crystal & symmetry & system & functional & remark & E$_{f}$ [eV] \\
\hline
orthorhombic potassium tantalum niobium oxide K$_{2}$TaNbO$_{6}$ & Imm2 & neutral missing O atom (site 2 of 3), vs. pure elements, 30 atoms/cell & r2SCAN & - & 6.23 \\
MgZn6O7 & Imm2 & neutral O vacancy (site 3 of 4), 28-atom cell, from the pure elements & r2SCAN & - & 4.15 \\
johachidolite (CaAlB$_{3}$O$_{7}$) & - & neutral missing Al atom, vs. pure elements, 48 atoms/cell & BEEF-vdW & doubtful: it includes the strain energy of another functional's geometry & 11.51 \\
trigonal La$_{2}$Ag$_{2}$SiSn & P3m1 & neutral N interstitial, vs. pure elements, 24 atoms/cell & r2SCAN & doubtful: it includes the strain energy of another functional's geometry & -1.15 \\
rhombohedral intermetallic Sc$_{4}$Rh$_{2}$CuZn & R$\bar{3}$m & neutral missing Sc atom (8-fold site), vs. pure elements, 32 atoms/cell & PBEsol & - & 2.24 \\
trigonal indium gallium aluminum arsenide In$_{2}$GaAlAs$_{4}$ & P3m1 & neutral missing In atom (site 2 of 2), vs. pure elements, 32 atoms/cell & r2SCAN & doubtful: it includes the strain energy of another functional's geometry & 3.27 \\
Ta8Cr & I4/mmm & neutral Ta vacancy (14-fold site), 27-atom cell, Ta-rich & HSE06 & doubtful: it includes the strain energy of another functional's geometry & 3.94 \\
tetragonal magnesium scandium indium nitride MgSc$_{2}$InN & P4/mmm & neutral Sc-on-Mg antisite defect, vs. pure elements, 30 atoms/cell & BEEF-vdW & doubtful: it includes the strain energy of another functional's geometry & -0.99 \\
KThCuS3 & Cmcm & neutral Th vacancy, 36-atom cell, from the pure elements & vdW-DF2 & doubtful: it includes the strain energy of another functional's geometry & 8.92 \\
trigonal barium lanthanum tin oxide Ba$_{3}$LaSn$_{2}$O$_{9}$ & P$\bar{3}$m1 & neutral missing Ba atom (site 1 of 2), vs. pure elements, 30 atoms/cell & r2SCAN+rVV10 & - & 10.43 \\
trigonal intermetallic Au$_{7}$Ag$_{2}$ & P$\bar{3}$1m & neutral missing Au atom (next to 2 Ag and 10 Au), Au-rich environment, 27 atoms per supercell & HSE06 & doubtful: it includes the strain energy of another functional's geometry & 0.69 \\
hexagonal tungsten titanium molybdenum telluride W$_{2}$TiMoTe$_{8}$ & P$\bar{6}$m2 & neutral interstitial Te, vs. pure elements, 36 atoms/cell & HSE06 & doubtful: it includes the strain energy of another functional's geometry & 1.81 \\
orthorhombic sodium silver oxide NaAgO & Cmme & neutral missing Na atom, vs. pure elements, 24 atoms/cell & LDA & - & 2.86 \\
monoclinic SnGe$_{4}$O$_{9}$ & C2 & neutral interstitial Sn, vs. pure elements, 28 atoms/cell & r2SCAN & - & 1.42 \\
monoclinic Ti$_{3}$NbC$_{2}$N$_{2}$ & Pm & neutral missing Ti atom (site 2 of 4), vs. pure elements, 32 atoms/cell & PET-OMat-S (machine-learned potential) & - & 4.31 \\
tetragonal Ga$_{3}$Al$_{2}$N$_{2}$P$_{3}$ & I$\bar{4}$m2 & neutral N-on-P antisite defect (next to 4 Al), vs. pure elements, 50 atoms/cell & LDA & doubtful: it includes the strain energy of another functional's geometry & -1.52 \\
tetragonal intermetallic TiNbRu$_{2}$ & P4/mmm & neutral Ti-on-Nb antisite defect, vs. pure elements, 32 atoms/cell & PET-OMat-S (machine-learned potential) & - & -1.11 \\
monoclinic Ga$_{6}$Al$_{2}$As$_{3}$Sb$_{5}$ & Pm & neutral Sb-on-Al antisite defect (next to 3 As and 1 Sb), vs. pure elements, 32 atoms/cell & r2SCAN & doubtful: it includes the strain energy of another functional's geometry & 2.44 \\
tetragonal intermetallic NiCu$_{5}$Al$_{2}$ & P4/mmm & neutral Ni-on-Cu antisite defect (next to 4 Al and 8 Cu), vs. pure elements, 32 atoms/cell & r2SCAN & - & -0.26 \\
cubic intermetallic V$_{6}$MnIn & Pm$\bar{3}$ & neutral vanadium-on-Mn antisite defect, vs. pure elements, 32 atoms/cell & MACE-MPA-0 (machine-learned potential) & - & 0.46 \\
monoclinic hafnium zinc nitride Hf$_{4}$ZnN$_{2}$ & P2$_{1}$/m & neutral H interstitial, vs. pure elements, 28 atoms/cell & r2SCAN & - & -0.58 \\
rhombohedral Y$_{8}$ZnTe$_{4}$Se$_{3}$ & R$\bar{3}$m & neutral missing Te atom (site 1 of 2), vs. pure elements, 32 atoms/cell & GAM & doubtful: it includes the strain energy of another functional's geometry & 2.73 \\
triclinic Si$_{8}$Ge$_{3}$Sn$_{5}$ & P1 & neutral missing Si atom (site 1 of 8), vs. pure elements, 32 atoms/cell & LDA & doubtful: it includes the strain energy of another functional's geometry & 1.96 \\
Ni5As2 & C2/c & neutral Ni vacancy (13-fold site), 28-atom cell, Ni-rich & AM05 & doubtful: it includes the strain energy of another functional's geometry & 0.64 \\
tetragonal intermetallic ZrGaAl$_{2}$ & I4/mmm & neutral missing Al atom, vs. pure elements, 36 atoms/cell & PET-OMAD-S (machine-learned potential) & - & 2.22 \\
monoclinic cadmium tin zinc oxide CdSnZn$_{2}$O$_{4}$ & Pm & neutral Zn-on-Sn antisite defect, vs. pure elements, 32 atoms/cell & PET-MAD-S 1.6+D3(BJ) (machine-learned potential) & doubtful: a label or description may not fit the structure that was computed & 0.69 \\
orthorhombic InGa$_{3}$As$_{2}$Sb$_{2}$ & Cmm2 & neutral In-on-Ga antisite defect (site 2 of 2), vs. pure elements, 32 atoms/cell & r2SCAN & - & 0.07 \\
cotunnite-type MnF$_{2}$ & Pnma & neutral missing Mn atom, Mn-rich environment, 24 atoms per supercell & HSE06 & not the ground state; doubtful: it includes the strain energy of another functional's geometry & 5.42 \\
BaZnIn6 & P4/mmm & neutral In vacancy (next to 5 In), 32-atom cell, from the pure elements & PBEsol & - & 0.09 \\
tetragonal intermetallic Sr$_{2}$Ir$_{3}$PtGa$_{4}$ & P$\bar{4}$m2 & neutral interstitial Pt, vs. pure elements, 30 atoms/cell & r2SCAN+D3(BJ) & - & 1.54 \\
CaLa3Pd12 & P4/mmm & neutral Pd vacancy (site 5 of 5), 32-atom cell, from the pure elements & PBEsol & - & 1.23 \\
tetragonal strontium calcium chromium oxide SrCaCr$_{2}$O$_{8}$ & I$\bar{4}$m2 & neutral missing O atom (site 1 of 2), vs. pure elements, 36 atoms/cell & optPBE-vdW & doubtful: it includes the strain energy of another functional's geometry & 3.96 \\